First-principles data

r²SCAN predicts that NbAcO4 (space group I41/a, No. 88) has a volume of 15 Å³/atom.
r²SCAN gives MoV4Sb4 (space group I4/m, No. 87) an electrons per atom (filled shells, V 3d) of 4.0, a band centre from the Fermi level (filled shells, V 3d) of -1.62 eV, an electrons per atom (filled shells, Mo 4d) of 5.4, a band centre from the Fermi level (filled shells, Mo 4d) of -2.40 eV, an electrons per atom (filled shells, Sb 5s) of 1.7 and a band centre from the Fermi level (filled shells, Sb 5s) of -9.58 eV.
r²SCAN gives CsHSeO4 (space group P21/c, No. 14) a bulk modulus of 16 GPa.
r2SCAN+rVV10 predicts that PtCaSr2 (space group Cmcm, No. 63) has a field gradient Vzz (Sr) of 2.79 ×10²¹ V/m², a field gradient's asymmetry (Sr) of 0.22, a quadrupole coupling size (Sr) of 20.6 MHz, a highest NQR line (Sr) of 3.42 MHz, a field gradient Vzz (Ca) of 2.69 ×10²¹ V/m² and a field gradient's asymmetry (Ca) of 0.31.
r²SCAN predicts that Pt5Rh2Fe (space group Fmmm, No. 69) has a log moment slope with log volume of 1.97 and a hydrostatic bulk modulus of 243 GPa.
r²SCAN gives MoRh6Zn (space group P4/mmm) a resistivity times mean free path along worst axis of 14.4 ×10⁻¹⁶ Ω m².
r²SCAN predicts that Au8Pd2Y (space group C2/m, No. 12) has a mean Bader charge (Y) of 1.86 e, a mean Bader charge (Pd) of 0.06 e and a mean Bader charge (Au) of -0.25 e.
HSE06 gives ThGaInBr6 (space group P-31c, No. 163) a theoretical least direct gap of 3.71 eV, a theoretical band gap with spin-orbit coupling of 3.42 eV and a theoretical least direct gap with spin-orbit coupling of 3.65 eV.
r²SCAN gives Ce2ZrGeN5 (space group Cmc21) a nearest neighbours (Ge–N) of 1.87 Å, a nearest neighbours (Zr–N) of 2.11 Å and a nearest neighbours (Ce–N) of 2.37 Å.
r²SCAN predicts that Li5GaO4 (space group Pmmn) has a hole mass (along a) of 1.0 m_e, a hole mass (along c) of 4.1 m_e and a hole mass (along b) of 8.2 m_e.
r²SCAN gives Nb2VIr (space group Ama2) a unscreened plasma energy of free electrons of 3.94 eV, a least unscreened plasma energy over polarisations of 3.87 eV, a lowest plasmon of 10.59 eV, a plasmonic quality −ε1/ε2 at 633 nm of 0.11, a sunlight absorbed by an opaque piece of 34 % and a daylight through a 10 nm film of 11 %.
r²SCAN predicts that RhNi2Fe (space group I-4m2, No. 119) has a permittivity at 633 nm (ε1) of -6.0 and a permittivity at 633 nm (ε2) of 36.